formula & case & theory & remark & surface work function prior to functionalisation [eV] \\
\hline
pristine (111) facet of Ir & ordered monolayer of the thiol C11H25NS (R-SH → RS* + ½ H2, R = 11-aminoundecyl), 3.93 molecules per nm², 1 per cell & rev-vdW-DF2 & not checked against measurements & 5.78 \\
bare Al(111) & ordered monolayer of the phosphonic acid C11H25O3P (R-PO(OH)2 → RPO3H* + ½ H2, R = undecyl), 3.63 molecules per nm², 1 per cell & r2SCAN+rVV10 on rev-vdW-DF2 geometries & not checked against measurements & 4.17 \\
bare CoSi2(111), ending in a Si-Co-Si trilayer & ordered monolayer of the thiol C10H5F17S (R-SH → RS* + ½ H2, R = 1H,1H,2H,2H-perfluorodecyl), 2.34 molecules per nm², 2 per cell & optB88-vdW on rev-vdW-DF2 geometries & not checked against measurements; noisy by about 0.05 eV & 5.32 \\
pristine (111) facet of Au & ordered monolayer of the phosphonic acid C6H2F5O3P (R-PO(OH)2 → RPO3H* + ½ H2, R = pentafluorophenyl), 2.75 molecules per nm², 1 per cell & optB88-vdW on rev-vdW-DF2 geometries & not checked against measurements; noisy by about 0.05 eV; without the herringbone reconstruction & 5.49 \\
bare tetragonal W₂N(001), of the β-Mo₂N type & ordered monolayer of the phosphonic acid C18H39O3P (R-PO(OH)2 → RPO3H* + ½ H2, R = octadecyl), 3.64 molecules per nm², 2 per cell & rev-vdW-DF2 & not checked against measurements & 4.23 \\
pristine (110) facet of Cu & ordered monolayer of the amine C8H19N (R-NH2 → RNH2*, R = octyl), 4.46 molecules per nm², 2 per cell & optB88-vdW on rev-vdW-DF2 geometries & not checked against measurements; noisy by about 0.05 eV & 4.74 \\
pristine (110) facet of Ta & ordered monolayer of the carboxylic acid C3H6O2 (R-COOH → RCOO* + ½ H2, R = ethyl), 3.72 molecules per nm², 2 per cell & rev-vdW-DF2 & not checked against measurements & 5.00 \\
adsorbate-free ZrN(100) & ordered monolayer of the phosphonic acid C12H27O3P (R-PO(OH)2 → RPO3H* + ½ H2, R = dodecyl), 3.82 molecules per nm², 2 per cell & optB88-vdW on rev-vdW-DF2 geometries & not checked against measurements; noisy by about 0.05 eV & 2.70 \\